DFT results

orthorhombic SrYAgSe3 in Cmcm, biaxially strained by +1% in the (100) plane by PBEsol → me* 0.71 m_0
orthorhombic Mn2Fe5Co in Imm2 by PBEsol → mass density 9.365 g/cc, average nearest-neighbour interatomic distance 2.382 angstrom, lattice parameter a 2.435 angstrom, unit-cell parameter b 15.45 angstrom, c lattice constant 4.223 angstrom, average Co-site bond length (12 nearest neighbors) 2.415 angstrom
Hf3Co4Al in R-3m, on the lattice of Hf3Ru4Al by PBEsol → θD from elastic constants 329.9 K
HfFeAs in P-62m by PBEsol (remark: not the ground state) → total magnetic moment per atom 0.35 Bohr magnetons per atom
Y2Pd6In in P-3m1 by PBEsol → bulk modulus K 127 GPa
cubic ordered Cs0.75Rb0.25Br in Im-3m, keeping the Cs3RbCl4 lattice by PBEsol → calculated Eg^dir 4.482 eV
Hf6CN2 in P-31m, -1.5% biaxial strain in the (10-10) plane, other dimensions held by HSE06 → near-Fermi-level density of states (DOS, window half-width ≈ 0.2 eV) 0.608 states/eV per atom, strain-induced change in total energy 10.42 meV atom⁻¹, average in-plane stress (tensile positive) -7.137 GPa
orthorhombic Na2FeBr4 in Cmmm, 120° spin spiral by LDA → total magnetic moment per atom 0.00 Bohr magnetons per atom
triclinic PtNb2S6 in P1 by optB88-vdW (remark: doubtful: it includes the strain energy of another functional's geometry) → total-energy difference E − E(ordered C2/m) 0.113 meV atom⁻¹
triclinic C12H12F4CuN2 in P-1 by LDA (remark: doubtful: it includes the strain energy of another functional's geometry) → formation enthalpy -0.39 eV/atom
orthorhombic Mo2Co3Al in Cmmm by LDA (remark: doubtful: it includes the strain energy of another functional's geometry) → formation enthalpy -0.17 eV/atom
orthorhombic Zr4Ti2NbBi in Amm2 by r²SCAN+SOC → mean atomic volume 21.2 Å^3/atom
monoclinic MgBi2O4 in C2/m, under an applied pressure of 4.5 GPa by HSE06 → me* 0.67 m_0
cubic Gd3SnS in Pm-3m by MACE-MPA-0 (machine-learned potential) → formation enthalpy -1.01 eV/atom
CH3PbNO in Pnma by rVV10 → formation enthalpy 0.02 eV/atom
monoclinic Ti2InTe4 in P2/m by optB88-vdW → calculated band gap 0.00 eV